First-principles data

At the hybrid DFT (HSE06) level, orthorhombic AlSc2LaTe6 [Cmc21] shows a frequency of the strongest infrared line in HSE06 of 188 cm⁻¹, a strength of the strongest infrared line in HSE06 of 1465 km/mol per formula unit, a strength per volume of all the infrared lines in HSE06 of 13.38 km/mol per Å³, a share of the strongest infrared line in the strength of all, in HSE06 of 33 % and a highest vibration at Γ, without the longitudinal shift, in HSE06 of 288 cm⁻¹. At the hybrid DFT (HSE06) level, tetragonal BiMgSrH [P4/nmm] (remark: with a line 99% as strong at 692 cm⁻¹) shows a frequency of the strongest infrared line in HSE06 of 749 cm⁻¹. At the HSE06+D3 level, AlHS [R3m] (remark: with a line 89% as strong at 509 cm⁻¹) shows a frequency of the strongest infrared line in HSE06 of 401 cm⁻¹. At the HSE06+D3 level, orthorhombic MoTeSe [Pbca] (remark: relaxed again to a c axis 15% shorter than its try's) shows a frequency of the strongest infrared line in HSE06 of 283 cm⁻¹, a strength of the strongest infrared line in HSE06 of 79 km/mol per formula unit, a strength per volume of all the infrared lines in HSE06 of 3.91 km/mol per Å³, a share of the strongest infrared line in the strength of all, in HSE06 of 32 % and a highest vibration at Γ, without the longitudinal shift, in HSE06 of 345 cm⁻¹.